Calculated properties

[r²SCAN+rVV10] triclinic rhodium molybdenum telluride (RhMo2Te4) (P1, no. 1): calculated VBM–CBM gap = 0.2 eV
[r²SCAN+rVV10] monoclinic chromium iridium selenide (Cr2IrSe5) (Cm, no. 8) (remark: the magnetic order is undecided): total magnetic moment per atom = 0.0 μ_B/atom
[derived from diffusion Monte Carlo on cohesion (with LDA's fixed nodes) and from the RPA on formation and cohesion (on r²SCAN's orbitals)] alpha-Al2O3 (R-3c, no. 167): cohesive-energy deficit in the random-phase approximation (RPA) = 0.31 eV/atom
[r2SCAN meta-GGA] hexagonal Zr3Co3Ge2P (P-62m, no. 189): total magnetic moment per atom = 0.0 μ_B/atom
[r²SCAN+rVV10] rhombohedral magnesium tin selenide (MgSnSe) (R-3m, no. 166): total magnetic moment per atom = 0.0 μ_B/atom
[r2SCAN meta-GGA] monoclinic Au2GeMoO6 (C2/m, no. 12): V/N = 16 Å3/atom
[r²SCAN+rVV10] AsF5 (I4/m): ΔE_f = -2.2 eV/atom
[r2SCAN meta-GGA] monoclinic copper titanium oxide (Cu2TiO4) (P2/m, no. 10): ΔE_f = -1.8 eV/atom